Computed values

amorphous InGaZnO<sub>4</sub> (a-InGaZnO<sub>4</sub>), 12 O atoms (those within 4 Å of the defect) at interstitial H (charge -1; as H on metal; nearest metals Ga at 1.6 Å, Zn at 2.0 Å, Ga at 2.8 Å, In at 3.0 Å and Ga at 3.3 Å) by r²SCAN (remark: not checked against measurements; a learned potential made the glass; usually not the lowest form at this charge; includes a lasting rearrangement of the glass; without the cell's charged background, about 0.2 eV higher per unit of positive charge) -> site-averaged initial-state O 1s CLBE shift relative to the same sites without the defect 0.08 eV